| Formula | System | Method | Mean Z*⊥(Al), perpendicular to c [e] | Average cc component of the Born effective charge tensor of Al [e] | Mean Z*⊥(Sc), perpendicular to c [e] | Average cc component of the Born effective charge tensor of Sc [e] | Mean Z*⊥(Si), perpendicular to c [e] | Average cc component of the Born effective charge tensor of Si [e] |
|---|---|---|---|---|---|---|---|---|
| wurtzite-structure Al0.67Sc0.33N containing 4.17 at.% zinc and 4.17 at.% silicon relative to total cations | fully relaxed Al28Sc16Si2Zn2N48 supercell, one special quasi-random structure | r2SCAN+rVV10 | 2.66 | 2.78 | 2.99 | 3.24 | 3.18 | 3.55 |